Calculated properties

Hf2Ti2S7Se in Cm was studied in GLLB-SC, where its directional harmonic mean hole mass ⟨1/mh*⟩⁻¹ equals 0.722 m0.